{"formula": "Ga5As4Sb", "sg": "Cm", "xc": "DFT-PBEsol", "ΔE_f [eV per atom]": -0.26}
{"formula": "Ga1 In5 N6", "sg": "#115", "xc": "PET-MAD-S 1.6+D3(BJ) (machine-learned potential)", "ΔE_f [eV per atom]": -0.22}